Computed values

According to B2GP-PLYP-D3(BJ)//ωB97X-D3(BJ), gaseous InO2⁺ (singlet, cation of: indium dioxide) (remark: a ground state's spin is unsure) has a ΔE_elec(triplet − singlet) of 0.00 eV.

According to r2SCAN+rVV10//rev-vdW-DF2, a (100) slab of HfSi (hafnium monosilicide) [Pnma] (outer planes as cut: Si/Si/Hf/Hf at depths of 0.0/0.6/1.5/2.5 Å, axes: 6.9 × 3.8 × 5.2 Å) (remark: not checked against measurements) has a work function of 5.0 eV.

According to r2SCAN, an O vacancy near the interfaces of Hf₀.₅Zr₀.₅O₂ over SiO₂ on Si(001) (1.7 Å into the amorphous Hf0.5Zr0.5O2 from interface 2, the first interface of SiO2 with Hf0.5Zr0.5O2, total charge +1, reaction: H in the O vacancy → the vacancy + H on a nearby anion) (remark: one path at one site in one model; only H's modes are counted; not checked against measurements) has a ΔE_ZPE‡ (forward, H) of -0.073 eV, a ZPE correction to the forward barrier (D) of -0.052 eV, a change in reverse barrier height due to zero-point energy, H case of -0.138 eV, a zero-point shift of the backward barrier, ²H of -0.098 eV, a ZPE correction to the reaction energy (H) of 0.065 eV and a reaction-energy shift from zero-point motion for ²H of 0.046 eV.

According to r2SCAN, a Zn atom (bonded to 4 O at 1.88 to 2.10 Å) in amorphous InGaZnO₄ quenched at 3 K/ps (pristine structure from quench run 4) (remark: such values missed their lab check; a learned potential made the glass) has a C_Q (e²qQ/h) of ⁶⁷Zn of 34.7 MHz and a quadrupolar asymmetry parameter ηQ of 0.56.

At the r2SCAN+rVV10 on rescaled r2SCAN geometries level, interstitial S in Cu [Fm-3m] (most stable site, S next to 6 Cu, S taken from H2S with release of H2) (remark: not checked against measurements) shows an energy of solution ΔE_sol (ZPE not included) of 2.91 eV and a solution energy including r2SCAN zero-point energy of 2.83 eV.

At the B2GP-PLYP-D3(BJ)//ωB97X-D3(BJ) level, gaseous AlCl2(OtBu) (name: (tert-butoxo)dichloroaluminium) (remark: not checked against measurements) shows a VIE of 10.67 eV, an adiabatic IP of 9.67 eV, an adiabatic electron affinity EA_ad of 0.86 eV and a vertical detachment energy of the anion of 2.30 eV.

At the PBE0-D3(BJ)//ωB97X-D3(BJ) level, the gas-phase protolysis Ru(dmpd)2 + HCOOH → Ru(HCOO)(dmpd) + Hdmpd (Hdmpd: 2,4-dimethyl-1,3-pentadiene, dmpd: 2,4-dimethylpentadienyl) (remark: the same calculation in ωB97M-V missed its lab check on activation energies; the saddle lies below the separated products; part of the path wasn't followed, so the barrier may be higher) shows an activation enthalpy at 298 K relative to the separated reactants on the singlet surface of 32.8 kJ/mol.

At the HSE06 (partly with r2SCAN force constants) + T-matrix and Boltzmann transport level, the N vacancy in wurtzite gallium(III) nitride (q = +3, defect density 1×10²⁰ cm⁻³, without phonon-carrier scattering) (remark: the same calculation in r2SCAN missed its lab check on dopants that give free carriers; the defect's scattering is probably a little low; a lower structure may have been missed; this charge state may not be the stable one) shows an average inverse phonon lifetime due to defects at 1 THz of 0.25 ns⁻¹, an average inverse phonon lifetime due to defects at 1.5 THz of 1.3 ns⁻¹, an average inverse phonon lifetime due to defects at 2 THz of 4.7 ns⁻¹, an average inverse phonon lifetime due to defects at 3 THz of 51 ns⁻¹, an average inverse phonon lifetime due to defects at 4 THz of 130 ns⁻¹ and an average inverse phonon lifetime due to defects at 6 THz of 85 ns⁻¹.

At the transition-state theory on r2SCAN+rVV10 level, the reaction Mo(PhEt)2 → C16H19Mo* + H* (by C-H scission; Mo(PhEt)2 = bis(ethylbenzene)molybdenum) on clean (110) surface of tungsten (1.13 nm² surface unit cell, gas-phase pressure of 10 Pa) (remark: this method missed its lab check on sticking probabilities; a lower, reacted state exists; crowded by its periodic images) shows a log10 of the reverse rate constant in s⁻¹ at 250 °C of 3.9.

At the r2SCAN-D4//ωB97X-D3(BJ) level, the gas-phase ion-pair formation e⁻ + BH2(vinyl) → BH2⁺ + C2H3⁻ + e⁻ (remark: not checked against measurements) shows a reaction threshold energy from thermochemistry at 0 K of 12.78 eV.

At the r2SCAN level, Al2O3 [R-3c] (corundum-type structure, in tension along [2-1-10], other stresses relaxed) (remark: past the first instability in r2SCAN) shows a strain energy at 15% tensile strain of 199.0 meV atom⁻¹, a strain energy at 17.5% tensile strain of 252.2 meV atom⁻¹ and a strain energy at 20% tensile strain of 304.6 meV atom⁻¹.

At the RPBE//r2SCAN+rVV10 level, the reaction Si-H* + HfCl4 → Si-HfCl3* + HCl (ligand exchange on a hydrogen-ended surface) on 4H-SiC(0001), with one H on each top Si atom (A = 0.98 nm² per surface cell) (remark: not checked against measurements; on the hexagonally stacked one of this polytype's two terraces) shows a forward reaction barrier from the adsorbed state of 3.31 eV, a transition-state energy relative to the separated reactants of 3.48 eV, a backward barrier from the adsorbed products of 0.75 eV and an overall barrier height, largest energy difference between any state and a later, higher one, counting desorption of 3.48 eV.

According to r2SCAN+rVV10, the etch step *RuO + *Cl → RuOCl(g) (the Ru is an adatom, and takes Cl from the terrace) on Ru(0001) + 6.0 Cl nm⁻² (terrace) (surface area of 1.01 nm² per cell) (remark: not checked against measurements; a structure isn't fully relaxed; other bonds change too; the open-shell product is less sure; the product is barely a minimum) has an E_des of the gaseous product of 4.25 eV.

According to r2SCAN+rVV10, the reaction NH3(g) → NH2* + H* (dissociative adsorption; NH2 goes to the Si atom and H to the Ge atom) at the two atoms of one dimer (bare Si and bare Ge) on unpassivated, adsorbate-free Si(001) surface, 2×1 (A = 2.36 nm² per surface cell) has a d(N–Si) at the TS (bond formed) of 1.83 Å, a d(H–Ge) at the TS (bond formed) of 1.77 Å, a transition-state interatomic distance of the N–H bond broken in the reaction of 1.51 Å and a lower bound on ν_imag at the transition state of 1284 1/cm.

According to optB88-vdW//rev-vdW-DF2, Al(N(CH₃)₂)3* + ScBr₃* → Al(N(CH₃)₂)3Br* + ScBr₂* on the Al/Sc-terminated Al₃Sc(111) surface (remark: this method puts whole depositions too far uphill) has a reaction energy at infinite separation of the adsorbed species of 0.76 eV.

According to rev-vdW-DF2 on r2SCAN+rVV10 geometries, the reaction Si-CH3 + H2 → Si-H + CH4 of one molecule with one Si-CH3 bond in porous organosilicate glass (SiCOH) with two methyl groups to three Si (modelled as Si27C18O45H54) (at one 1.83 Å bond picked for a low product, with the attacked Si bonded to 3 O and 1 C, and the leaving C to 3 H and 1 Si at angles of 110°, 110° and 111° to the bond) (remark: the same calculation in r2SCAN+rVV10 missed its lab check on reaction energies; the glass is a bond-switching model) has an energy of reaction (referenced to the free gas and pristine glass, with the byproduct desorbed to the gas phase, negative when favorable) of -0.11 eV.

According to rev-vdW-DF2//r2SCAN+rVV10, the reaction O-H* + RuCpEt(CO)2 → O-RuEt(CO)2* + CpH (RuCpEt(CO)2 = dicarbonyl(cyclopentadienyl)(ethyl)ruthenium) on amorphous HfO₂ with 6.7 OH/nm² (A = 1.19 nm² per cell) (remark: r2SCAN+rVV10 missed its lab check on barriers; a higher saddle may lie on the way; one patch of a glass that a learned potential made) has a transition-state energy relative to the adsorbed state of 1.40 eV and a transition-state energy relative to the separated reactants of 0.55 eV.

At the rev-vdW-DF2 level, NiCl adsorbed at the Ni-terminated (100) face of δ-Ni₂Si, with axes b < a < c shows a Bader charge on the adsorbate (net) of -0.46 e, a work function shift on adsorption at 1 adsorbate per 1.05 nm² of 0.08 eV and a top harmonic vibrational frequency of the adsorbed species of 285 1/cm.

According to ωB97M-V/SMD//B3LYP-D4 with 12 explicit outer waters plus a DLPNO-CCSD(T) correction found without them, the aqueous equilibrium [GeCl3(OH)2]⁻ + Cl⁻ + H⁺ ⇌ [GeCl4(OH)(H2O)]⁻ (remark: not checked against measurements, and ωB97M-V/SMD's mean absolute error on binding constants is 1.8 log units) has a log K at 25 °C of -4.9.

According to a collision-limit estimate on ωB97M-V//PBE0-D3(BJ), the gas-phase reaction AuMe(PMe3) → AuMe + PMe3 (remark: not checked against measurements) has an upper limit of log10 k∞ (k∞ in s⁻¹) at 200 °C of -3.5, an upper limit of log10 k∞ (k∞ in s⁻¹) at 300 °C of 0.2 and an upper limit of log10 k∞ (k∞ in s⁻¹) at 400 °C of 2.8.

According to r2SCAN+rVV10, Bi on P's site in zinc-blende InP [F-43m] has a r_min(Bi–In), charge state q = 0 of 2.78 Å and a bismuth displacement from the lattice site in the 0 charge state of 0.01 Å.

At the ωB97M-V/SMD//B3LYP-D4 level, OH⁻-mediated Ga–P bond scission in the GaP model cluster GaCl₂(H₂O)-PH₂ in water (explicit solvation by 3 extra waters, 1 molar etchant, hydrolytic mechanism) (remark: this method missed its lab check; includes the metal's uptake of water; the metal may hold too few waters) shows a G(reactant complex) − G(separated reactants) at 25 °C of -64.4 kJ/mol, a G(TS) − G(separated reactants) at 25 °C for forming Ga-O, breaking Ga-P and transferring H of 43.3 kJ/mol and a Gibbs free energy change from the separated reactants to the product complex at 25 °C of -70.4 kJ/mol.

According to r2SCAN+rVV10//rev-vdW-DF2, the reaction cyclo[CH2CH2CH2CHCH]* → cyclo[CH2CH2CHCHCH]* + H* on Si-terminated TiSi(210) (axes b < c < a) (remark: the same calculation in rev-vdW-DF2 missed its lab check) has an Ea from the adsorbed reactant of 0.77 eV and a transition-state energy referenced to the vapour-phase reactant of -0.12 eV.

According to r2SCAN, an O atom (bonded to 2 In and 1 Ga; 3.81 Å from the defect) at interstitial H (charge +1; as a hydroxyl; nearest metals In at 2.4 Å, In at 2.6 Å, In at 2.7 Å, Zn at 2.7 Å and In at 3.1 Å) in amorphous InGaZnO_x (In/Ga/Zn molar ratio 4/1/1) (remark: not checked against measurements; a learned potential made the glass; without the cell's charged background, about 0.2 eV higher per unit of positive charge; with the core hole its sign may differ) has an O 1s binding energy shift in the initial-state approximation, relative to the O mean in the pristine film of -0.10 eV and a defect-induced initial-state shift in the O 1s binding energy of the same atom of 0.18 eV.

At the ωB97M-V//ωB97X-D3(BJ) level, gaseous Ge(OH)(dmamp) (name: (1-dimethylamino-2-methyl-2-propoxo)(hydroxo)germanium) shows an energy change on structural relaxation of the cation after vertical ionization of -0.70 eV.

At the HSE06 on r2SCAN+rVV10 geometries level, a free-standing (0001) film of 6 cation layers cut from layered hexagonal (P63/mmc) AlN (indices defined for lattice constants 3.3, 3.3, 4.1 Å, nothing adsorbed) (remark: this method missed its lab check; the k-mesh can miss a band edge) shows an ionisation potential from the bulk valence band maximum averaged over the two faces of 5.46 eV.

At the r2SCAN-D4//ωB97X-D3(BJ) level, the electron-induced loss of a singly charged fluorine cation from gas-phase GaF₃(C₂H₄) leaving neutral GaF₂(C₂H₄) and 2 free electrons (remark: not checked against measurements) shows a reaction threshold energy from thermochemistry at 0 K of 22.60 eV.

At the binary-encounter-Bethe (BEB) theory on Hartree-Fock orbitals with an ωB97M-V threshold level, gaseous MoO2Cl(OiPr) (name: chloro(isopropoxo)dioxomolybdenum) (remark: not checked against measurements; Hartree-Fock's electronic state may differ from DFT's) shows a peak electron-impact TICS of 17.3 Å² and an electron kinetic energy at the ionisation cross-section peak (E_peak) of 88 eV.

According to PBE0-D3(BJ)/SMD//B3LYP-D4, Ge–O bond cleavage in Ge(OH)₂F-OSiH₃ (a cluster model of SiGe oxide) by aqueous HF₂⁻ (plus 3 explicit H2O, etchant conc. 1 M, proceeding associatively on a path other than the lowest found) (remark: this method missed its lab check) has a Gibbs free energy barrier at 25 °C (largest rise from the reactants or any preceding minimum) of 37.7 kJ/mol.

According to a collision-limit estimate on PBE0-D3(BJ), the gas-phase reaction [Al(SiH3)3]2 → 2 Al(SiH3)3 (remark: not checked against measurements) has an upper limit of log10 k∞ (k∞ in s⁻¹) at 200 °C of 6.4, an upper limit of log10 k∞ (k∞ in s⁻¹) at 300 °C of 9.0 and an upper limit of log10 k∞ (k∞ in s⁻¹) at 400 °C of 10.8.

According to LC-ωPBE-D3(BJ)/SMD//B3LYP-D4, the aqueous oxidation of the Ge-Si bond of GeH2(SiH3)-SiH3 (a cluster model of SiGe) by peracetic acid (3 further explicit waters, etchant at 1 mol/L, one-step oxidation) (remark: this method missed its lab check) has a G(reactant complex) − G(separated reactants) at 25 °C of 21.1 kJ/mol, a Gibbs energy of the transition state relative to the separated reactants (Ge-O forms, Si-O forms, Ge-Si breaks, O-O breaks and 2 H transfers, 25 °C) of 129.2 kJ/mol and a Gibbs free energy change from the separated reactants to the product complex at 25 °C of -395.4 kJ/mol.

According to ωB97M-V//ωB97X-D3(BJ), the electron-impact fragmentation of Rh(CO)(N₂) gas into the anion Rh(N₂)⁻ and the cation CO⁺ (remark: not checked against measurements; unsure, as CCSD(T) disagrees) has a reaction threshold energy from thermochemistry at 0 K of 15.67 eV.